Within rev-vdW-DF2, the band of the bend of OH bonded to Hf and Si (the lower in wavenumber of 2 such; one mode per cell) at the reacting site after the step O-H* + HfCl4 → O-HfCl3* + HCl on α-quartz SiO2(10-10) with 7.6 vicinal SiOH/nm² (1.3 nm² per periodic cell) (remark: such values missed their lab check in r2SCAN+rVV10; the product may have lower forms) is found to have a harmonic wavenumber of 972 cm-1.